DFT results

According to HSE06 hybrid DFT, LaIr in P63/mmc has an E$_{form}$ of -0.8 eV/atom.
According to PET-OMAD-S (machine-learned potential), Ti2Cu3Ag in P-6m2 has a Hill shear modulus of 48.47 GPa, a Young's modulus (Voigt–Reuss–Hill average) of 129.9 GPa, a highest Γ-point phonon frequency of the simulation cell of 282.5 cm-1, an excess enthalpy over a mechanical mixture of P6/mmm TiCu$_{2}$ and P6/mmm TiAg$_{2}$ of 34.37 meV atom⁻¹, a polycrystalline Poisson's ratio ν (Hill average) of 0.340 and a polycrystalline longitudinal elastic wave velocity v$_{l}$ of 5.011 km/s.
According to HISS, Zn$_{4}$Cd$_{2}$Te$_{5}$Se in Cm has a CBM effective mass of 0.14 m₀.
According to r2SCAN meta-GGA, β-Al$_{2}$TiO$_{5}$ in Cmcm (+2.4% strain along [010], no Poisson relaxation) has a strain energy of 6.249 meV atom⁻¹ and a uniaxial stress (tension positive) of 8.095 GPa.
At the AM05 level, ordered Ta$_{0.5}$Nb$_{0.5}$ in Fd-3m shows an E$_{form}$ of 0.0 eV/atom.
According to SCAN0, KLiMgTe2 in P3m1 has a computed minimum direct band gap of 3.641 eV.
At the DD-r2SCANH level, CsGaS2-mC16 in C2/c shows a computed minimum direct band gap of 5.531 eV.
According to HSE06 hybrid DFT, AlB$_{4}$N$_{5}$ in Imm2 (pressure: 12 GPa) has a computed energy band gap of 4.7 eV.